{"compound": "ordered MgTe0.5Se0.5", "space_group": "#160", "system": "temperature: 300, mass of: Te, mass: 79.0", "method": "Boltzmann equation in r²SCAN+rVV10, with Te's mass set to 79", "mean lattice thermal conductivity at 300 K by the Boltzmann equation in r2SCAN, with one element's mass changed [W/(m K)]": 15.20, "lattice thermal conductivity in its best direction at 300 K by the Boltzmann equation in r2SCAN, with one element's mass changed [W/(m K)]": 15.72, "lattice thermal conductivity in its worst direction at 300 K by the Boltzmann equation in r2SCAN, with one element's mass changed [W/(m K)]": 14.16, "ratio of the best direction's lattice thermal conductivity to the worst's at 300 K by the Boltzmann equation in r2SCAN, with one element's mass changed": 1.11, "mean lattice thermal conductivity with one isotope of each element at 300 K by the Boltzmann equation in r2SCAN, with one element's mass changed [W/(m K)]": 16.05, "mean width of the phonons, as a share of their frequency, at 300 K by the Boltzmann equation in r2SCAN, with one element's mass changed [%]": 0.81}
{"compound": "Bi2FeO6", "space_group": "P321", "method": "Meep, on r²SCAN+U", "wire-grid extinction ratio at 365 nm [dB]": 11.7, "wire-grid transmittance at 365 nm [%]": 71}
{"compound": "Hg6Tl", "space_group": "P4/mmm", "system": "(101) surface", "method": "r2SCAN", "remark": "perhaps lowered by a distortion", "surface energy [J/m2]": 0.23}
{"compound": "lithium orthotitanate", "space_group": "#63", "method": "derived from perturbation theory for the dielectric response (r²SCAN)", "largest principal refractive index": 1.78, "largest principal Born charge of Ti [e]": 3.50}